First-principles data

r²SCAN+rVV10 gives double-layer Zr5As2Te4 (remark: this method failed a lab check: work of separation) a work of adhesion (W_ad) of 0.382 J m⁻².
r²SCAN+rVV10 predicts that the SnO/PtSe2 vdW heterojunction has an interface binding energy of 12.5 meV Å⁻², a van der Waals gap of 3.71 Å and an interface dipole energy of -0.231 eV.
r²SCAN+rVV10 with HSE06 band edges predicts that the Ni3Se2(01-12)/SrTa4O11(10-12) interface (remark: this method failed a lab check: a barrier's change between two metals on one substrate) has a barrier height Φ_Bn of 2.03 eV and a barrier height Φ_Bp of 2.88 eV.
HSE06+SOC predicts that the InAs1−xPx (x = 0.0625)/In0.875Ga0.125As0.3125P0.6875 heterojunction, coherently strained to (001)-oriented InP has a CBM of the second layer relative to the first layer of 0.295 eV, a VBM of the first layer relative to the second layer of 0.382 eV, a theoretical energy gap of the first layer of 0.388 eV and a theoretical energy gap of the second layer of 1.06 eV.